[r²SCAN] Rb₂TeO₂F₄ (space group I4/m), -2.4% axial strain in the [001] direction: static dielectric constant = 5.0
[PET-OMAD-S (machine-learned potential)] PtSn₂HfS₈ (space group C2/m), biaxially strained by +3% in the (100) plane, cell otherwise fixed: strain energy = 9.957 meV per atom, mean biaxial stress (tension positive) = 2.249 GPa
[N12] K₂RbCsOI₂ (space group I4mm): formation energy per atom = -1.25 eV/atom
[evGW0@r2SCAN] ordered Mg₀.₅Zn₀.₅KF₃ (space group Fm3̄m): calculated Eg = 11.06 eV
[SCAN] AlCuMg (space group I4mm), lattice fixed to that of MgZnAl (remark: doubtful): average electron speed at the Fermi level = 10.29 10⁵ m/s
[AM05] TiCu₂BaS₃Se (space group P1) (remark: doubtful: it includes the strain energy of another functional's geometry): formation energy per atom = -1.04 eV/atom
[HSE06@PBE] NaCl (space group Cmcm): calculated minimum direct band gap = 6.008 eV [observed: NaCl (NaCl structure, Fm-3m): band gap 8.5 eV (approximate value)]
[HSEsol] HfRb₂Cl₂I₄ (space group C2/m), -1% axial strain in the [100] direction: calculated Eg = 3.26 eV
[rVV10] PbS (space group R3̄m), lattice fixed to that of HgS: mean density of states in a window of roughly ±0.4 eV centred on EF = 0.046 states/eV per atom, maximum zone-centre phonon frequency ω_max of the modelled cell = 246.2 cm⁻¹
[r²SCAN] Cu₆NiPt (space group P4/mmm): basal-plane resistivity due to electron-phonon scattering at room temperature = 3.591 micro-ohm cm, phonon contribution to the c-axis resistivity at room temperature = 3.516 micro-ohm cm, electron-phonon coupling strength λ = 0.118, mean free path of electrons at room temperature = 26.50 nm
[optB88-vdW] MgCaAsBr (space group P4/nmm): directionally averaged hole effective mass (harmonic mean) = 0.968 m_e
[LDA (VWN)] HgLaO₆I (space group P312): calculated Eg = 1.62 eV